Computed values

compound & space group & system & method & remark & result \\
\hline
CrN$_3$VZr & P3m1 & -0.75% (0001) biaxial strain & DFT (LDA) & - & density of states within about 0.2 eV of the Fermi energy 0.561 states/eV per atom; spin polarization near the Fermi level 5.45 %; largest local magnetic moment (spin contribution) 1.740 μ_B; magnetocrystalline anisotropy energy (positive for an easy axis) -0.008 meV atom⁻¹; MAE density (easy axis if positive) -0.136 MJ/m³; local orbital moment on the most magnetic species -0.021 μ_B \\
AgBC$_4$N$_4$ & P-43m & +0.8% (001) biaxial strain & DFT-r2SCAN & - & lowest photon energy hν with α ≥ 10 μm⁻¹ 4.574 eV; reflectance R at λ = 589 nm 6.568 %; refractive index at a wavelength of 589 nm 1.689; extinction coefficient κ (λ = 589 nm) 0.000; refractive index at a wavelength of 193 nm 1.598; extinction coefficient κ (λ = 193 nm) 0.006 \\
InK$_2$Sb$_2$Tl & Cm & - & DFT-HSE06 & - & enthalpy of formation -0.37 eV atom⁻¹ \\
AsFeNi$_5$ & P4/mmm & - & DFT-PBEsol & - & density of states within about 0.2 eV of the Fermi energy 0.506 states/eV per atom; spin polarization near the Fermi level -18.65 %; largest local magnetic moment (spin contribution) 2.998 μ_B; magnetocrystalline anisotropy energy (positive for an easy axis) -0.016 meV atom⁻¹; MAE density (easy axis if positive) -0.215 MJ/m³; local orbital moment on the most magnetic species 0.055 μ_B \\
HgPbZn2S3Se & Cm & - & RS-DDH & - & calculated minimum direct energy gap 2.213 eV \\
HfPd$_4$Pt$_2$Zr & P4/mmm & +1.6% (110) biaxial strain & DFT-r2SCAN & - & lattice parameter along the a axis 5.625 Å; lattice constant c 4.102 Å; D$_{calc}$ 13.90 g/cm3; ⟨d$_{NN}$⟩ 2.807 Å; d$_{min}$(Pt–first shell) 2.812 Å; first-shell Pt bond distance (max.) 2.879 Å \\
TaMoN2 & Pmm2 & - & PET-MAD-S 1.6 (machine-learned potential) & - & cell volume per atom 10.4 Å³ per atom \\
C$_{12}$H$_{10}$Br$_2$CdN$_2$O$_4$ & P-1 & with the lattice vectors of C$_{12}$H$_{10}$Cl$_2$CdN$_2$O$_4$ & rVV10 & - & calculated minimum direct energy gap 1.846 eV \\
Ni$_3$O$_8$SbZn$_2$ & R-3m & - & DFT-r2SCAN & not the ground state & single-crystal elastic constant C13 117.7 GPa; single-crystal elastic constant C33 318.3 GPa; single-crystal elastic constant C44 69.02 GPa; largest local magnetic moment (spin contribution) 1.447 μ_B; Hill-averaged Poisson ratio 0.328; longitudinal sound speed in the polycrystalline material 6.609 km s⁻¹ \\
AuCu$_8$ & I4/mmm & - & GFN1-xTB (tight binding) & - & arithmetic mean of the Voigt and Reuss shear moduli 20.12 GPa; Young's modulus (Voigt–Reuss–Hill average) 55.70 GPa; single-crystal elastic constant C11 114.1 GPa; single-crystal elastic constant C12 57.38 GPa; single-crystal elastic constant C13 69.34 GPa; single-crystal elastic constant C33 99.47 GPa \\
NbMoSe5 & P21/m & on the lattice of NbCrSe5 & r2SCAN+rVV10 & - & density of states within about 0.4 eV of the Fermi energy 0.242 states/eV per atom \\
BiIn$_2$S$_4$ & Imma & +4.5% axial strain along [010] at fixed cross-section & MS-PBEl & - & calculated E$_g$ 0.00 eV \\
CoIrNi$_2$Si$_4$ & Pmm2 & - & PET-OMat-S (machine-learned potential) & - & arithmetic mean of the Voigt and Reuss shear moduli 84.36 GPa; Young's modulus (Voigt–Reuss–Hill average) 221.0 GPa; Hill-averaged Poisson ratio 0.310; longitudinal sound speed in the polycrystalline material 6.096 km s⁻¹; polycrystalline transverse sound velocity 3.200 km s⁻¹; Debye temperature (elastic) 463.9 K \\
AlCu$_4$Mg$_3$ & I4/mmm & - & DFT-PBEsol & without LO-TO splitting & highest phonon wavenumber at q = 0 (without LO–TO splitting) 314 cm^-1 \\
TiMoCo3Pt3 & P-4m2 & - & EAM (force field) & without LO-TO splitting & highest phonon wavenumber at q = 0 (without LO–TO splitting) 282 cm^-1 \\
IrO$_6$Sr$_3$ & Fm-3m & - & DFT-r2SCAN & - & largest local magnetic moment (spin contribution) 1.690 μ_B \\